Simulation summary

[r2SCAN+rVV10] ordered Ba0.5Sr1.5Ir [No. 12]: layer thickness between outermost nuclei = 5.26 Å, layer spacing in the crystal = 8.25 Å, shortest contact between layers = 4.11 Å
[r2SCAN+rVV10] ScPSe2S2 [No. 2]: layer thickness between outermost nuclei = 4.80 Å, layer spacing in the crystal = 6.77 Å, shortest contact between layers = 3.58 Å
[r2SCAN+rVV10] AgBSe2 [P21]: layer thickness between outermost nuclei = 3.55 Å, layer spacing in the crystal = 5.51 Å, shortest contact between layers = 3.60 Å
[r2SCAN+rVV10] Na2UI6 [No. 148]: layer thickness between outermost nuclei = 3.58 Å, layer spacing in the crystal = 6.92 Å, shortest contact between layers = 4.20 Å